First-principles data

When La4Al2N3 [P-3m1] is calculated with GGA-PBEsol, the magnetization M is 0.00 μ_B/atom.
When Sr20O35As8 [P1] is calculated with HSEsol, the magnetization M is 0.00 μ_B/atom.
When GaSc2Te [P21/m] is calculated with r²SCAN, the magnetization M is 0.00 μ_B/atom.
When Ba2CeO8 [I-42m] is calculated with r²SCAN, the magnetization M is 0.00 μ_B/atom.
When Tl5Zr8C6 [P2/m] is calculated with r²SCAN, the magnetization M is 0.00 μ_B/atom.
When Sc3Cs2O2N2 [P21/m] is calculated with r²SCAN, the magnetization M is 0.00 μ_B/atom.
We ran r2SCANh on BeHfMg11Si11As24 [P1] and found that its magnetization M is 0.00 μ_B/atom.
We ran r²SCAN on SrCaC2O6 [Pmc21] and found that its magnetization M is 0.00 μ_B/atom.
When monoclinic strontium orthosilicate is calculated with r2SCAN+rVV10, the magnetization M is 0.00 μ_B/atom.
When delafossite CuGaO2 [R-3m] is calculated with r2SCAN+U+rVV10, the magnetization M is 0.00 μ_B/atom.
We ran r²SCAN on Mo2ZnCu2O8 [P21/c] and found that its magnetization M is 0.00 μ_B/atom.
When CaCuMg14O16 [Pmmm] is calculated with r2SCAN+U+rVV10, the magnetization M is 0.00 μ_B/atom.
When Mg3Ta8Os3Ir5Al3Sn5 [R3m] is calculated with r²SCAN, the magnetization M is 0.00 μ_B/atom.
We ran r2SCAN+rVV10 on Ag4Ba3 [C2/m] and found that its magnetization M is 0.00 μ_B/atom.
We ran r2SCAN+rVV10 on Nb2CaSe4 [Pbcm] and found that its magnetization M is 0.00 μ_B/atom.
When Ru3Pt2ZnO12 [Cmm2] is calculated with r²SCAN, the magnetization M is 0.07 μ_B/atom.